Mn3Ta2Hf [P4/mmm] by r2SCAN+rVV10 => average DOS within approximately ±0.2 eV of the Fermi level 0.537 states/eV per atom, spin polarization P close to the Fermi level -48.45 %, maximum site-projected spin moment 0.286 μ_B